First-principles data

formula  symmetry  theory  theoretical band gap [eV]  experiment
GeTe2 (germanium ditelluride)  I-42d, tetragonal  DD-r2SCANH with spin-orbit coupling  0.75  GeTe2 (phase not stated): optical gap = 0.81 eV (film, annealed at 120 °C, partly crystallised, Tauc plot)
Mn7K6Sb3O18  P-1, triclinic  r2SCAN+U  0.76  -
TlNaCs2F6  Fm-3m, cubic  HSEsol  5.79  -
stibivanite (VSb2O5)  C2/c, monoclinic  r2SCAN+U  1.93  -
Tl3AsS3  R3m, rhombohedral  DD-RSH-CAM with spin-orbit coupling  1.50  -
Al2Pt2La  I4/mmm, tetragonal  PBEsol  0.00  -
PdMnK2F6  I4/mmm, tetragonal  r2SCAN+U  1.56  -
Cs3SbS4 (cesium tetrathioantimonate)  Cmc21, orthorhombic  r2SCAN+rVV10  2.80  -